DFT results

According to HSE06, trigonal Sc2GeTe (No. 156) (P3m1 order with 38% unlike pairs) has a density of states within about 0.4 eV of the Fermi level of 0.241 states/eV per atom.
According to PBEsol, Cd2Ru3O8 (C2/m) has a density of states within about 0.4 eV of the Fermi level of 0.535 states/eV per atom, a shear modulus (Hill average) of 41.89 GPa, a Young's modulus (Hill average) of 115.3 GPa, a largest spin moment on one atom of 0.883 μB, a Poisson's ratio (Hill average) of 0.377 and a longitudinal speed of sound in a polycrystal of 5.493 km/s.
At the r2SCAN level, hexagonal ErTi3N4 (No. 194) shows a density of states within about 0.4 eV of the Fermi level of 0.536 states/eV per atom, a spin polarisation near the Fermi level of -32.53 % and a largest spin moment on one atom of 2.854 μB.
At the rMS-RPBEl level, IrCoNi2Al4 (Fmmm) shows a density of states within about 0.4 eV of the Fermi level of 0.480 states/eV per atom.
According to vdW-DF-cx, monoclinic Li2Sn3PbTe6 (No. 12) (on the lattice of Li2Sn3GeTe6) has a density of states within about 0.4 eV of the Fermi level of 0.348 states/eV per atom.
At the HISS level, monoclinic La5Pb2O12 (No. 12) shows a density of states within about 0.4 eV of the Fermi level of 0.552 states/eV per atom.
According to PBEsol, YFeIn5 (P4/mmm) has a density of states within about 0.4 eV of the Fermi level of 0.472 states/eV per atom, a shear modulus (Hill average) of 41.08 GPa, a Young's modulus (Hill average) of 103.4 GPa, a largest spin moment on one atom of 1.809 μB, a Poisson's ratio (Hill average) of 0.259 and a longitudinal speed of sound in a polycrystal of 4.019 km/s.
According to r2SCAN, orthorhombic Co5Pb (No. 65) (spins ferromagnetic) (remark: doubtful: it relaxed to a cell whose proportions differ from the given one's by over 8%) has a density of states within about 0.4 eV of the Fermi level of 0.877 states/eV per atom, a spin polarisation near the Fermi level of -66.95 % and a largest spin moment on one atom of 1.979 μB.
At the r2SCAN level, orthorhombic Zr2Sn (No. 62) shows a density of states within about 0.4 eV of the Fermi level of 0.805 states/eV per atom and an energy relative to the I4/mcm structure of -25.95 meV/atom.
According to PBEsol, Pd4CuAgSn2 (P4/nmm) has a density of states within about 0.4 eV of the Fermi level of 0.399 states/eV per atom.
At the TM level, orthorhombic Ti2SSe3 (No. 25) shows a density of states within about 0.4 eV of the Fermi level of 0.487 states/eV per atom.
According to PBEsol, Hg3Sn3Se4Te2 (C2/m) (on the lattice of Pb3Sn3Se4Te2) has a density of states within about 0.4 eV of the Fermi level of 0.338 states/eV per atom.
According to rSCAN, orthorhombic Ta5Nb5Mn2 (No. 25) (Pmm2 order with 52% unlike pairs) has a density of states within about 0.4 eV of the Fermi level of 0.968 states/eV per atom.
According to PBEsol, tetragonal MnAl (No. 123) (spins 120° spiral) has a density of states within about 0.4 eV of the Fermi level of 0.908 states/eV per atom, a largest spin moment on one atom of 2.228 μB and an energy relative to the parallel start of 146.3 meV per Mn atom. As measured, MnAl (τ, P4/mmm) has an ordered moment of 1.94 μB (for Mn).
At the LDA level, trigonal NiCu10Al3 (No. 156) (at 12 GPa) (remark: doubtful) shows a density of states within about 0.4 eV of the Fermi level of 0.386 states/eV per atom.
At the LDA level, tetragonal HfAgF6 (No. 139) shows a density of states within about 0.4 eV of the Fermi level of 0.510 states/eV per atom.